First-principles data

## amorphous InGaZnO₄, Zn atom (bonded to 5 O at 2.02 to 2.15 Å), defect-free, quenched sample 5
r²SCAN with semicore states results
remark: such values missed their lab check; a learned potential made the glass
quadrupole coupling C_Q of ⁶⁷Zn: 4.2 MHz

## dissociative electron attachment to gas-phase SO(OH) yielding O⁻ and S(OH)
r²SCAN-D4//ωB97X-D3(BJ) results
remark: not checked against measurements
thermochemical threshold energy at 0 K: 3.66 eV

## F-43m SiGe with [Bi_Si] = 1.5×10²¹ cm⁻³ (6.25% of Si sites), ordered alloy, periodic array of neutral dopants, at the undoped r2SCAN lattice, no spin-orbit coupling
LAK on r²SCAN geometries results
remark: the same calculation in HSE06 missed its lab check; the sampled k-points may miss some valleys
optical effective mass (undoped host with as many electrons in jellium): 0.406 m_e
unscreened plasma energy (undoped host with as many electrons in jellium): 2.23 eV

## Cl at the Σ5 (001) twist grain boundary in bcc Mo, most stable site, one solute atom per 0.99 nm²
r²SCAN results
shortest Cl-Mo distance from the solute: 2.35 Å
Bader charge of the Cl solute: -0.99 e
Voronoi volume of the Cl solute: 13.1 Å³

## AlH2(N(CH3)2) adsorbed on Al-terminated θ-CuAl2(001)
rev-vdW-DF2 results
remark: this method missed its lab check on binding energies; some starts fell apart, so it may be short-lived
harmonic free energy of adsorption at 10 Pa (200 °C): -0.87 eV
harmonic free energy of adsorption at 10 Pa (300 °C): -0.59 eV
harmonic free energy of adsorption at 10 Pa (400 °C): -0.31 eV

## adlayer of TaCp on Si-terminated TaSi2(10-12), 1.53 nm² cell
RPBE//rev-vdW-DF2 results
remark: not checked against measurements
mean formation energy per adsorbate (0.7 per nm², against Ta(s), CH4(g) and H2(g)): 4.71 eV
mean formation energy per adsorbate (1.3 per nm², against Ta(s), CH4(g) and H2(g)): 4.84 eV

## C at the Σ7 (321)[-111] symmetric tilt grain boundary in fcc Rh, interstitial, 1.23 solute atoms per nm²
LAK + Landauer transport results
remark: the same calculation in r2SCAN missed its lab check on pure metals' clean boundaries; may not be converged
specific resistance added to the clean boundary's: -0.010 fΩ m²
specific resistance: 0.484 fΩ m²
mean electron reflection probability: 53.0 %
Landauer conductance per area: 1.094 ×10¹⁵ S/m²

## gas-phase reaction Hf(CH3O)(MeCp)2(CH3) + C6H5OH → Hf(OC6H5)(CH3O)(MeCp)(CH3) + MeCpH, second reactant: a molecular model of a phenolic hydroxyl; surface modeled: an oxidised carbon mask, or a resist; MeCpH: 1-methylcyclopentadiene
ωB97M-V//ωB97X-D3(BJ) results
remark: not checked against measurements; part of the path wasn't followed, so the barrier may be higher
activation enthalpy at 298 K (from separated reactants, singlet path): 52.7 kJ/mol

## the reaction CH3CHO* + O* → CH2CHO* + OH* on Ru(0001)
harmonic transition-state theory on r²SCAN+rVV10//rev-vdW-DF2 results
remark: the same calculation in rev-vdW-DF2 missed its lab check on barriers
log10 of the forward rate constant in s⁻¹ (200 °C, per site at unit coverages): 1.0
log10 of the forward rate constant in s⁻¹ (300 °C, per site at unit coverages): 3.2
log10 of the forward rate constant in s⁻¹ (400 °C, per site at unit coverages): 4.7
log10 of the backward rate constant in s⁻¹ (300 °C, per site at unit coverages): 4.3

## loss of one F atom from adsorbed Ti(NH₃)F to the N/Ti-terminated TiN(100) surface, leaving Ti(NH₃)* and F*
harmonic transition-state theory on rev-vdW-DF2 results
remark: this method missed its lab check on barriers
log10 of the forward rate constant in s⁻¹ (200 °C): 1.0
log10 of the forward rate constant in s⁻¹ (300 °C): 3.2
log10 of the forward rate constant in s⁻¹ (400 °C): 4.8

## Σ29 (730)[001] symmetric tilt grain boundary in bcc W
GGA-PBEsol results
remark: not checked against measurements
work of separation: 5.36 J/m²

## reaction MoFCl(g) + e⁻ → MoCl⁺(g) + F⁻(g) + e⁻
CCSD(T)//ωB97X-D3(BJ) results
remark: not checked against measurements
thermochemical threshold energy at 0 K: 9.90 eV